DFT results

formula	symmetry	system	theory	result	experiment
SrO	P6_3/mmc	-	DFT-HSE06	calculated E_g 4.0 eV	SrO (Fm-3m): band gap 5.8 eV
La3CTe	Pnma	-	DFT-PBEsol	V/N 26 Å^3/atom	-
Zr11Rh4B25	P-3m1	(0001)-oriented surface	DFT-r2SCAN	surface energy 1.9 J m⁻²	-
KAgMgSnO4	P2_1/c	-	HSEsol	calculated direct gap E_g^dir 2.94 eV; volumetric mass density 5.63 g/cm³; formation energy with respect to competing phases 13 meV per atom	-
Ti2Os4SnGe	P4/mmm	(103)-oriented surface	DFT-r2SCAN	surface energy 2.6 J m⁻²	-
BaSi3O7	Ama2	H_i	r2SCAN, against HSE06's band edges	donor level below the CBM 2.19 eV; defect acceptor level above the valence band edge 4.46 eV; depth of the defect's deepest level from the nearer band edge 2.19 eV; H⁺ interstitial formation energy at the top of the valence band (chemical potential from H2 gas) -2.46 eV	-
Hf4GaC2	Cmcm	-	DFT-r2SCAN	bulk modulus 175 GPa	-
CrHfNb10Te16	Pm	-	DFT-r2SCAN	largest atom-resolved magnetic moment 3.15 Bohr magnetons; μ_0M_s 0.00 T; magnitude of the spin polarisation P at the Fermi energy 0.00 %; FM stabilisation energy against the most favourable competing order -9 meV per magnetic atom	-
MnFe3N4	P-43m	-	DFT-r2SCAN	V/N 11 Å^3/atom	-
CoNiAl2	Fm-3m	(331) surface	DFT-r2SCAN	work function 4.8 eV	-
Ti3Ta2Re4Pd	P4/mmm	(101)-oriented surface	DFT-r2SCAN	surface energy 3.1 J m⁻²	-
LiTl11Pa4F32	Imm2	(100) surface	DFT-r2SCAN	surface energy 0.2 J m⁻²	-
MgHgSn2As4	I-4	-	r2SCAN+rVV10	bulk modulus 56 GPa	-
CdCN2	R-3m	-	DFT-HSE06	calculated E_g 3.6 eV	-
Sc2Ga4O9	P-3c1	-	DFT-HSE06	electron complexity factor (HSE06) 1; effective mass m* of electrons along the axis of smallest mass from the HSE06 hybrid functional 0.37 m_0; maximum eigenvalue of the electron effective mass tensor at the HSE06 level 0.40 m_0; smallest HSE06-calculated vertical energy difference between the electron band and the next band near the CB edge 1.15 eV; assured N_v*K* for electrons (HSE06) 1; assured electron density-of-states effective mass (HSE06) 0.37 m_0	-
Zn4In8Se15S	P1	-	DFT-r2SCAN	V/N 27 Å^3/atom	-
Mg2Zr3N5	P63/mmc	(0001) surface	DFT-r2SCAN	ΔE_H* (r2SCAN) -1.13 eV	-
Tb2Tc3Ga	P63/mmc	-	DFT-r2SCAN	G-modulus 44 GPa; Young's modulus of elasticity 119 GPa	-
L10 TaIr	-	-	DFT-r2SCAN	bulk modulus 296 GPa	-
Mg4Cd4Zn7GeSe16	P1	-	HSEsol	total magnetic moment per atom 0.0 μB/atom	-
Ta2Nb3V2B4C4	Immm	-	DFT-r2SCAN	bulk modulus 309 GPa	-
Li12Mo6O23Se	P1	-	DFT-HSE06	total magnetic moment per atom 0.0 μB/atom	-
B2AsP	I-42d	-	DFT-HSE06	calculated E_g 1.9 eV	-
LuRh	Pm-3m	(110) surface	DFT-r2SCAN	work function 3.8 eV	-